the RPA on the bulk modulus (on r²SCAN's orbitals) gives tetragonal LiCuIn2Se4 in I-4 a B_RPA of 50.6 GPa.

DFT-r2SCAN predicts that monoclinic ThNb2C2 in C2/c has a theoretical density of 9.27 g cm⁻³, an energy relative to competing phases of 199 meV atom⁻¹, a crystal binding energy relative to isolated atoms of 7.18 eV per atom and a density of states at the Fermi energy of 0.45 per eV per atom.

DFT-r2SCAN gives trigonal Sm3Mg2Al in P-3m1 (remark: 4f moments left out) a total magnetic moment per atom of 0.00 μB/atom.

r²SCAN+U predicts that tetragonal Cs2MnF5 in P4/mmm has a bulk modulus K of 23 GPa.